Calculated properties

SevenNet-0 (machine-learned potential) predicts that CaCdC2O6 (R-3) has an energy of mixing from CaCO3 and CdCO3 in the R-3c structure of 0.802 meV/atom.
GGA-PBE gives a (110)-oriented surface of TaAlO4 (#109) (9.2 Å film) a surface energy of 1.00 J/m2.
GGA-PBE gives Ru2CrZr (#123) a density of states within about 0.2 eV of the Fermi level of 1.044 states/eV per atom, a mean Fermi velocity of 2.445 10⁵ m/s, a spin polarisation near the Fermi level of 72.61 % and a largest spin moment on one atom of 2.307 μB.
vdW-DF-cx predicts that a (100)-oriented surface of CsCNO (#62) (11.7 Å film) has an ionization potential of 5.87 eV.
GGA-PBE predicts that a (100)-oriented surface of CoVSi (#62) (8.9 Å film) has a density of states within about 0.2 eV of the Fermi level of 0.852 states/eV per atom.
rev-vdW-DF2 predicts that an ultrathin sheet of AlScSe3 (#156) (1 layer) has a cleavage energy of 0.37 J/m2.
PET-OMat-S (machine-learned potential) predicts that PbCdCs2Br6 (#123) has an energy of mixing from CsPbBr3 and CsCdBr3 in the Pm-3m structure of 0.741 meV/atom.
r²SCAN gives the (001) surface of ZnSnO3 (C2/m) (5.9 Å film) an electron affinity of 5.36 eV.
r²SCAN predicts that a (111)-oriented surface of isoferroplatinum (FePt3) (8.9 Å film) (remark: not the ground state) has a spin polarisation near the Fermi level of -8.87 % and a largest spin moment on one atom of 3.492 μB.
GGA-PBE gives an ultrathin sheet of Sb2Te3 an electron effective mass of 0.11 m_e.
GGA-PBE predicts that P substituting for Se in a sheet of Sn2PtS4Se2 (1 in 6) has an electron affinity of 5.68 eV.
GGA-PBEsol gives a (001)-oriented surface of B1 YAs (14.6 Å film) (remark: doubtful: it includes the strain energy of another functional's geometry) a surface energy of 0.79 J/m2.
r²SCAN gives a substitutional palladium atom (Pd_Co) in hcp Co (#194) (1 in 36) a density of states within about 0.4 eV of the Fermi level of 0.803 states/eV per atom, a spin polarisation near the Fermi level of -66.79 %, a net spin moment of the cell of 59.94 μB and a largest spin moment on one atom of 1.872 μB.
LDA predicts that a (100)-oriented surface of Si9C (#44) (3.7 Å film) has a calculated smallest direct gap of 1.140 eV.
PBE0@PBE predicts that a (11-20)-oriented surface of ordered Mg0.5Zn0.5Se (#156) (6.2 Å film) has an ionization potential of 7.04 eV.
GGA-PBE predicts that the (10-10) surface of NiAs-type CrSb (P63/mmc) (10.4 Å film) has a magnetic moment of 1.47 μB/atom.
HSE06@PBE predicts that an ultrathin sheet of InYSSe2 (#160) (2 layers) has a calculated band gap of 1.59 eV.
HSE06 predicts that Zn2CdMgS4 (#156) has a calculated band gap of 3.05 eV.
GGA-PBEsol predicts that a neutral oxygen monovacancy (V_O) (next to 1 Mg and 3 Zn) in Zn4CdMgO6 (#25) (24-atom cell, from the pure elements) has a formation energy of 4.33 eV.
GGA-PBEsol gives a neutral N vacancy (site 2 of 2) in beta-Si3N4 (P63/m) (28-atom cell) a mean outward shift of the defect site's first shell of neighbours of -0.102 Å and a largest shift of a host atom of 0.201 Å.
AM05 gives Mo3TiC3N (#156) a calculated band gap of 0.00 eV.
GGA-PBE predicts that Ga2AlAs2Sb (I-4m2) has an elastic constant C33 of 87.79 GPa, an elastic constant C44 of 43.44 GPa, a Poisson's ratio (Hill average) of 0.240, a Vickers hardness (empirical estimate) of 5.333 GPa, a longitudinal speed of sound in a polycrystal of 4.678 km/s and a transverse speed of sound in a polycrystal of 2.738 km/s.
MACE-MPA-0 (machine-learned potential) predicts that MgHgSi2S6 (R3) has a bulk modulus of 67 GPa.
rSCAN predicts that the (010) surface of Li2HfO3 (C2/c) (8.9 Å film) has an electron affinity of 2.11 eV.
PBE+D3(BJ) gives an ultrathin sheet of ordered W0.5Mo0.5Se2 (#51) (1 layer) an ionization potential of 5.18 eV.
GGA-PBE predicts that Sn3SiGe2O12 (#3) has an energy of mixing from SnSiO4 and SnGeO4 in the P2 structure of 5.812 meV/atom.
Experiment gives bulk Ta2O5 (orthorhombic) a band gap of 4.1 eV. revPBE gives a (100)-oriented surface of Ta2O5 (#59) (9.7 Å film) a calculated band gap of 2.09 eV.
r2SCAN+D3(BJ) predicts that an ultrathin sheet of Mo3TaSe8 (#8) (2 layers) has a density of states within about 0.2 eV of the Fermi level of 0.355 states/eV per atom.
r²SCAN gives a sheet of In2SeS (P63mc) (1 layer) (remark: doubtful) an ionization potential of 6.52 eV.
GGA-PBEsol predicts that HgZnCd6Se8 (#1) has a volume of 27.5 Å³/atom.
PBE+D3(BJ) gives a (010)-oriented surface of In2MgSb (#8) (6.2 Å film) a density of states within about 0.2 eV of the Fermi level of 0.343 states/eV per atom.
rVV10 predicts that a (11-20) slab of Ca2N (about 9 Å thick) has a work function of 2.64 eV.